DFT results

r2SCAN with HSE06's shift gives amorphous Sn–Si–Zn–O (16.1 at.% Sn, 10.6 at.% Si, 9.9 at.% Zn and 63.4 at.% O) (remark: a learned potential made the glass) a refractive index at 633 nm of 1.864. r2SCAN with HSE06's shift predicts that amorphous In–Ga–O (25.6 at.% In, 14.4 at.% Ga and 60 at.% O) (remark: a learned potential made the glass) has a refractive index at 633 nm of 2.064.